{"compound": "breaking of the Si-O bond in a cluster model of SiO₂, Si(OSiH₃)₂F-OSiH₃, on reaction with HCl in the aqueous phase", "system": "3 further explicit waters, etchant at 1 mol/L, its parts already together, associative path", "method": "ωB97M-V/SMD//B3LYP-D4", "remark": "this method missed its lab check", "ΔG‡ component at 25 °C from the electronic energy in vacuum [kJ mol⁻¹]": -24.1, "implicit solvation term in ΔG‡ (25 °C) [kJ mol⁻¹]": 59.6, "zero-point energy contribution to the Gibbs free energy of activation at 25 °C [kJ mol⁻¹]": 2.1, "thermal contribution to the activation enthalpy (excluding zero-point energy) at 25 °C [kJ mol⁻¹]": 5.6, "entropy term (-TΔS) of the free energy barrier at 25 °C [kJ mol⁻¹]": 44.8}